First-principles data

MnFeCoNi intermetallic [P3m1], (11-20) surface, 7.3 Å thick
functional: PBEsol
remark: doubtful: the cells may differ in a second way, such as a distortion that only some of them made, so their differences needn't come from the stated change
electron work function: 4.30 eV

BTeZr2 [P63/mmc], (11-20) surface, 5.4 Å thick
functional: r2SCAN
electron work function: 3.83 eV

TaNbSn intermetallic [I4mm], (1 1 0) surface, 12.4 Å thick
functional: HSE06
electron work function: 4.33 eV

TiAl3, (111) film, about 11 Å thick
functional: r2SCAN
electron work function: 4.47 eV

ordered Mg0.5Zn0.5Pd [P4/mmm], (1 1 0) surface, 6.2 Å thick
functional: PBEsol
electron work function: 4.27 eV

MoRh2 intermetallic [Pnma], (0 0 1) surface, 8.2 Å thick
functional: r²SCAN+SOC
electron work function: 4.22 eV

Ca3PdCu intermetallic, (010)-oriented film, thickness t ≈ 8 Å (ordered-cell indices), Ba substitution at the outermost Ca sites
functional: PBEsol
electron work function: 2.52 eV

Mg2Sc2Zr intermetallic, (001)-oriented film, thickness t ≈ 11 Å (ordered-cell indices), Hg substitution at the outermost Mg sites
functional: HSE06
electron work function: 3.97 eV

potassium zirconium telluride (KZrTe2), (11-20)-oriented film, film thickness ~8 Å, plane indexed on the ordered lattice
functional: HSEsol
electron work function: 3.44 eV

Sc3AuAl2 intermetallic [P4/mmm], (1 1 0) surface, 9.6 Å thick
functional: AM05
electron work function: 3.30 eV

platinum palladium selenide (PtPdSe4) [C2/m], two-dimensional (2D) nanosheet, 2-layer slab
functional: LDA
electron work function: 5.11 eV

titanium cobalt nickel silicide (Ti2Co2NiSi4) [P-3m1], (11-20) surface, 5.7 Å thick
functional: HSE06
electron work function: 4.33 eV

V7W2Mo2 intermetallic [C2/m], (1 0 0) surface, 5.4 Å thick
functional: r²SCAN+SOC
electron work function: 3.52 eV

WRh intermetallic, (110)-oriented film, t_film ≈ 8 Å, surface ∥ parent {100}_cubic
functional: vdW-DF-cx
electron work function: 4.82 eV

ScZr8 intermetallic, (10-10)-oriented film, approximately 7 Å in thickness, {11-20}-oriented with respect to the parent hexagonal axes
functional: PBEsol
electron work function: 4.24 eV

As2SbSn4 [I-42m], (1 0 1) surface, 15.7 Å thick
functional: r2SCAN
electron work function: 4.36 eV

barium cobalt nitride (BaCo2N2) [I4/mcm], (1 0 1) surface, 5.0 Å thick
functional: r2SCAN
electron work function: 3.20 eV

ScMnPt2 intermetallic [I4/mmm], (1 0 0) surface, 6.1 Å thick
functional: HSE06
electron work function: 4.03 eV

RuNiCuAl2 intermetallic [I4mm], (1 0 0) surface, 7.4 Å thick
functional: PBEsol
electron work function: 4.17 eV

ScZr2Zn5 intermetallic [I4/mmm], (1 0 0) surface, 11.1 Å thick
functional: HSE06
electron work function: 3.97 eV

Sc3Zr intermetallic [P63/mmc], (0001) surface, 10.1 Å thick
functional: r2SCAN
electron work function: 3.69 eV

MgTi4N5 [Immm], (010) surface, 8.4 Å film
functional: PBEsol
electron work function: 2.93 eV

Ti2Ag intermetallic [I4/mmm], (1 0 1) surface, 11.3 Å thick
functional: HISS
electron work function: 3.26 eV

Ge4Mo2Si2W [Fmm2], (0 1 0) surface, 12.1 Å thick
functional: PBEsol
electron work function: 4.54 eV